Simulation summary

DFT-r2SCAN gives Pd10In7 (space group P-31m, No. 162) a magnetization M of 0.00 μ_B/atom. r2SCAN+rVV10 predicts that zinc-blende BeS (space group F-43m, No. 216) has a magnetization M of 0.00 μ_B/atom. DFT-r2SCAN gives ScIn3O3 (space group P1, No. 1) a magnetization M of 0.00 μ_B/atom. r2SCAN+rVV10 gives K3MoO5 (space group I4/m, No. 87) a magnetization M of 0.00 μ_B/atom. DFT-r2SCAN gives CrS (space group P2_1/c, No. 14) a magnetization M of 0.00 μ_B/atom. DFT-r2SCAN predicts that InW6O6 (space group P-31m, No. 162) has a magnetization M of 0.00 μ_B/atom. r2SCAN+U predicts that NiInO3 (space group R3, No. 146) has a magnetization M of 0.20 μ_B/atom. DFT-r2SCAN predicts that Zr3Mo2Co2Si2 (space group P2_1, No. 4) has a magnetization M of 0.00 μ_B/atom.